Computed values

Formula & Space group & Theory & Remark & Energy of mixing from CuGaO2 and CuGaS2 in the R-3m structure [meV/atom] \\
\hline
triclinic Ga3Cu3S4O2 & P-1, No. 2 & DFT (PBEsol) & doubtful: the cell and its end members may not have kept one structure & 65.59 \\